Simulation summary

compound	space group	case	method	remark	result
As1 Ga3 S3	Cm	-	r2SCAN	signs depend on the cell's orientation	linear EO (Pockels) coefficient r11 -3.10 pm/V; linear EO (Pockels) coefficient r42 1.86 pm/V; linear EO (Pockels) coefficient r33 -1.48 pm/V; linear EO (Pockels) coefficient r51 -1.45 pm/V; linear EO (Pockels) coefficient r31 1.36 pm/V; linear EO (Pockels) coefficient r23 1.22 pm/V
Sr3CaSe4	Cmmm	electrons	r²SCAN+SOC	-	thermopower S with 1e+18 carriers/cm³ at 900 K -636 μV/K; thermopower S with 1e+19 carriers/cm³ at 900 K -438 μV/K; thermopower S with 1e+20 carriers/cm³ at 900 K -245 μV/K; thermopower S with 1e+21 carriers/cm³ at 900 K -89 μV/K
Ge3Te2Se	Pmmn	holes	HSE06+SOC	-	thermopower S with 1e+18 carriers/cm³ at 900 K 151 μV/K; thermopower S with 1e+19 carriers/cm³ at 900 K 305 μV/K; thermopower S with 1e+20 carriers/cm³ at 900 K 210 μV/K; thermopower S with 1e+21 carriers/cm³ at 900 K 93 μV/K
F7 Sr1 Ta1	P2_1/m	-	r2SCAN	-	high-frequency edge of the phonon DOS 664 1/cm; highest LO phonon frequency at Γ 664 1/cm; centroid of the phonon DOS 288 1/cm; first-moment Debye temperature 553 K; maximum phonon gap 43 1/cm; ZPE 53.6 meV per atom